| Formula | Space group | Method | Result |
|---|---|---|---|
| ErNaO₂ | R3̄m | DFT (r2SCAN) | rms displacement along one axis at 298 K (Na) 0.108 Å; rms displacement along one axis at 298 K (Er) 0.064 Å; rms displacement along one axis at 298 K (O) 0.076 Å |
| MoZrGe | Pnma | DFT (r2SCAN) | rms displacement along one axis at 298 K (Zr) 0.061 Å; rms displacement along one axis at 298 K (Mo) 0.057 Å; rms displacement along one axis at 298 K (Ge) 0.062 Å |